| formula | symmetry | system | method | RPBE energy relative to the lower-energy structure reported for its trial [meV per atom] |
|---|---|---|---|---|
| CaRh2P2 | I4/mmm | compare: structure | RPBE against the same structure | 36 |